Computed values

Cu<sub>3</sub>SbTeS<sub>3</sub> [Cm, monoclinic]
functional: DFT (LDA)
remark: doubtful: it includes the strain energy of another functional's geometry
mixing enthalpy with respect to I-42m Cu<sub>3</sub>SbS<sub>4</sub> and I-42m Cu<sub>3</sub>SbTe<sub>4</sub>: 20.91 meV/atom